Computed values

Formula, Symmetry, System, Theory, Remark, ω_max(Γ) [cm-1]
Ti2NbN3, "Immm, orthorhombic", -, MACE-MPA-0 (machine-learned potential), without LO-TO splitting, 522
InBN2, "R3m, rhombohedral", at 4 gigapascals, PBE, without LO-TO splitting, 1154
ordered KBr0.5I0.5, "P4/mmm, tetragonal", -, RPBE, without LO-TO splitting, 124
Co2OSeI2, "P4mm, tetragonal", -, SevenNet-0 (machine-learned potential), without LO-TO splitting, 643